Simulation summary

BiVO3 [P4mm] / DFT-PBE (remark: doubtful) / maximum local spin moment 1.262 μB
Mg₂Mn₉O₁₆Zn [C2, monoclinic] / DFT (r2SCAN) / maximum local spin moment 4.420 μB
cobalt chloride (CoCl₂), two-dimensional structure, uniaxial strain of +2% parallel to the shortest primitive vector / DFT (r2SCAN) / maximum local spin moment 2.634 μB
AgFe₁₁O₁₇ [Cm, monoclinic] / PBE+U / maximum local spin moment 4.270 μB
NiZrF6 [Fm-3m] / RPBE / maximum local spin moment 1.737 μB
As₂EuRh₂ [I4/mmm, tetragonal] / DFT-PBE / maximum local spin moment 6.548 μB
La4Al3FeO12 [Im-3m], +1.2% biaxial strain in the (001) plane / HSEsol / maximum local spin moment 0.959 μB
AgFeNa₂O₃ [P2₁/c, monoclinic] / DFT (r2SCAN) / maximum local spin moment 3.920 μB
HfO₆Pb₂Ru [P4/mmm, tetragonal], at 5 GPa / DFT-PBE (remark: doubtful) / maximum local spin moment 1.083 μB
Au₂CdEu₂ [P4/mbm, tetragonal] / PBE+U / maximum local spin moment 6.750 μB
O₃PbV [P4mm, tetragonal], alternating spin-up and spin-down (001) planes / DFT (LDA) / maximum local spin moment 1.039 μB
AlCoLa₂O₆ [P4/mmm, tetragonal] / DFT-PBE / maximum local spin moment 0.204 μB
vanadium dioxide (VO₂) [Pnma, orthorhombic] / DFT (r2SCAN) / maximum local spin moment 1.096 μB
AlFeLa₂O₆ [P4/mmm, tetragonal] / PBE+U (remark: doubtful) / maximum local spin moment 4.190 μB
BiFe₂LaO₆ [R32, rhombohedral], alternating spin-up and spin-down (0001) planes / LAK / maximum local spin moment 4.022 μB
hercynite (iron aluminate) / DFT-PBEsol / maximum local spin moment 3.450 μB